Calculated properties

formula, space group, system, functional, remark, result
TiNb3Al8, P4/mmm, interstitial H, r²SCAN, -, binding energy for single-H insertion -0.01 eV; volume change on inserting one H atom 1.2 Å³
C1 N1 Nb1 Ti1, "P4/mmm, no. 123", H interstitial, r²SCAN, in a cell of 16 atoms, binding energy for single-H insertion -1.88 eV; volume change on inserting one H atom 3.8 Å³
B2 FeSi, -, H interstitial, r²SCAN, -, binding energy for single-H insertion -1.98 eV; volume change on inserting one H atom 4.1 Å³; change in total magnetization of the cell upon insertion of one H atom 1.06 Bohr magnetons
W4CuSi7, P4mm, interstitial H, r²SCAN, -, binding energy for single-H insertion -0.31 eV; volume change on inserting one H atom 2.5 Å³; change in total magnetization of the cell upon insertion of one H atom 0.00 Bohr magnetons
MoB (molybdenum boride), "Pnma, no. 62", H interstitial, r²SCAN, -, binding energy for single-H insertion -1.26 eV; volume change on inserting one H atom 2.6 Å³; change in total magnetization of the cell upon insertion of one H atom 0.00 Bohr magnetons
intermetallic NaLa₄Pd₁₅, "R3m, no. 160", H interstitial, r²SCAN, -, binding energy for single-H insertion 0.27 eV; volume change on inserting one H atom 3.3 Å³; change in total magnetization of the cell upon insertion of one H atom 0.00 Bohr magnetons
intermetallic LiAu₁₄Zn₁₀In₃, "P1, no. 1", H interstitial, r²SCAN, -, binding energy for single-H insertion -0.69 eV; volume change on inserting one H atom 2.6 Å³; change in total magnetization of the cell upon insertion of one H atom 0.00 Bohr magnetons
TaRhGe (tantalum rhodium germanide), "F4̄3m, no. 216", H interstitial, r²SCAN, "in a cell of 12 atoms, may include the filling of a band", binding energy for single-H insertion -1.70 eV
intermetallic PtCu₂Be₈Zn, "R3m, no. 160", H interstitial, r²SCAN, in a cell of 36 atoms, binding energy for single-H insertion -0.89 eV; volume change on inserting one H atom 4.2 Å³
intermetallic Ti₆Fe₇Al₁₆, "Fm3̄m, no. 225", H interstitial, r²SCAN, -, binding energy for single-H insertion 0.74 eV; volume change on inserting one H atom -0.3 Å³; change in total magnetization of the cell upon insertion of one H atom -0.61 Bohr magnetons
ReB₄ (rhenium boride), "P6₃/mmc, no. 194", H interstitial, r²SCAN, -, binding energy for single-H insertion -1.68 eV; volume change on inserting one H atom 3.2 Å³; change in total magnetization of the cell upon insertion of one H atom 0.00 Bohr magnetons
η2-CuAl, -, H interstitial, r²SCAN, -, binding energy for single-H insertion -0.71 eV; volume change on inserting one H atom 4.4 Å³; change in total magnetization of the cell upon insertion of one H atom 0.00 Bohr magnetons
CdSn₄Te₅ (cadmium tin telluride), "Immm, no. 71", H interstitial, r²SCAN+rVV10, -, binding energy for single-H insertion -1.12 eV; volume change on inserting one H atom 13.3 Å³; change in total magnetization of the cell upon insertion of one H atom 0.00 Bohr magnetons
intermetallic LaMgIn, "P6̄2m, no. 189", H interstitial, r²SCAN, -, binding energy for single-H insertion 0.24 eV; volume change on inserting one H atom 0.9 Å³; change in total magnetization of the cell upon insertion of one H atom 0.00 Bohr magnetons
calcite-type ScBO₃, -, H interstitial, r²SCAN, -, binding energy for single-H insertion -2.94 eV; volume change on inserting one H atom 2.3 Å³; change in total magnetization of the cell upon insertion of one H atom 1 Bohr magnetons
MnCo₂Si₃ (manganese cobalt silicide), "Cmmm, no. 65", H interstitial, r²SCAN, -, binding energy for single-H insertion -1.59 eV; volume change on inserting one H atom 4.3 Å³; change in total magnetization of the cell upon insertion of one H atom 0.72 Bohr magnetons
W₃TcSi₈ (tungsten technetium silicide), "P4/mmm, no. 123", H interstitial, r²SCAN, -, binding energy for single-H insertion -1.88 eV; volume change on inserting one H atom 3.9 Å³; change in total magnetization of the cell upon insertion of one H atom 0.00 Bohr magnetons
Ga1 Li1 O4 Si1, "Imma, no. 74", H interstitial, r²SCAN, -, binding energy for single-H insertion -2.96 eV; volume change on inserting one H atom 3.0 Å³; change in total magnetization of the cell upon insertion of one H atom 1 Bohr magnetons
Al5 Lu5 Mg1 O18 Si1, "P1̄, no. 2", H interstitial, r²SCAN, -, binding energy for single-H insertion -3.30 eV; volume change on inserting one H atom 5.0 Å³; change in total magnetization of the cell upon insertion of one H atom 1 Bohr magnetons
Ti9N10, P-4, interstitial H, r²SCAN, -, binding energy for single-H insertion 0.94 eV; volume change on inserting one H atom -0.5 Å³; change in total magnetization of the cell upon insertion of one H atom 0.00 Bohr magnetons
V5N6, P63/mcm, interstitial H, r²SCAN, -, binding energy for single-H insertion -0.39 eV; volume change on inserting one H atom 3.1 Å³; change in total magnetization of the cell upon insertion of one H atom 1.17 Bohr magnetons
BaAlTaO₅ (barium aluminum tantalum oxide), "Cmce, no. 64", H interstitial, r²SCAN, may include the filling of a band, binding energy for single-H insertion -1.35 eV
HfTi₄N₅ (hafnium titanium nitride), "R3̄m, no. 166", H interstitial, r²SCAN, -, binding energy for single-H insertion -0.96 eV; volume change on inserting one H atom 2.4 Å³; change in total magnetization of the cell upon insertion of one H atom 0.00 Bohr magnetons
intermetallic Zr₃Ti₄Al₁₃, "P4/mmm, no. 123", H interstitial, r²SCAN, -, binding energy for single-H insertion 0.95 eV; volume change on inserting one H atom -0.9 Å³; change in total magnetization of the cell upon insertion of one H atom -2.17 Bohr magnetons
WOsIr2, Pmmn, interstitial H, r²SCAN, -, binding energy for single-H insertion -0.90 eV; volume change on inserting one H atom 2.1 Å³; change in total magnetization of the cell upon insertion of one H atom 0.00 Bohr magnetons
HfZrN₂ (hafnium zirconium nitride), "P6₃/mmc, no. 194", H interstitial, r²SCAN, -, binding energy for single-H insertion -0.57 eV; volume change on inserting one H atom 2.4 Å³; change in total magnetization of the cell upon insertion of one H atom 0.00 Bohr magnetons
Na6Ba3Zr26N39, P3, interstitial H, r²SCAN, -, binding energy for single-H insertion 2.10 eV; volume change on inserting one H atom -1.2 Å³; change in total magnetization of the cell upon insertion of one H atom 0.00 Bohr magnetons
MgIr2Si, Fm-3m, interstitial H, BEEF-vdW, -, binding energy for single-H insertion -1.14 eV; volume change on inserting one H atom 6.7 Å³; change in total magnetization of the cell upon insertion of one H atom 0.00 Bohr magnetons
Sc₃Nb₆C₈ (scandium niobium carbide), "P3̄1m, no. 162", H interstitial, r²SCAN, -, binding energy for single-H insertion 1.37 eV; volume change on inserting one H atom -0.6 Å³; change in total magnetization of the cell upon insertion of one H atom 0.00 Bohr magnetons
intermetallic Tm₂ZrNi₂, "C2/m, no. 12", H interstitial, r²SCAN, 4f moments left out, binding energy for single-H insertion 0.99 eV; volume change on inserting one H atom 1.5 Å³; change in total magnetization of the cell upon insertion of one H atom -1.4 Bohr magnetons
ScNi4In, F-43m, interstitial H, r²SCAN, -, binding energy for single-H insertion -0.05 eV; volume change on inserting one H atom 3.7 Å³; change in total magnetization of the cell upon insertion of one H atom 0.00 Bohr magnetons
As3 Rh4 Sb1, "Pm, no. 6", H interstitial, r²SCAN+rVV10, in a cell of 16 atoms, binding energy for single-H insertion -1.09 eV; volume change on inserting one H atom 6.6 Å³